PBEsol+D3 run on AsI3 (arsenic triiodide) [R-3, no. 148], at 1.5 GPa finished: conduction-band effective mass = 0.41 m_0